{"compound": "bare NiSi(010), in the setting Pnma, whose b is the shortest axis versus amorphous SiO2 with 4.1 OH per nm²", "system": "initial uptake of MoOCl4 with no inhibitor, under 10 Pa of precursor", "method": "transition-state theory on optB88-vdW//r2SCAN+rVV10 (no better than guessing on published processes)", "remark": "r2SCAN+rVV10 missed its lab check on sticking probabilities; first steps on ideal surfaces, not a film's selectivity; one patch of a glass that a learned potential made; the slab has a lower form; this approach missed its lab check on selectivity; uptake on NiSi(010) may be too high", "log10 of the uptake rate on NiSi(010) over that on SiO2 (250 °C)": 1.1, "log10 of the uptake rate on NiSi(010) over that on SiO2 (400 °C)": 1.9, "log10 of the uptake rate on NiSi(010) over that on SiO2 (550 °C)": 2.4}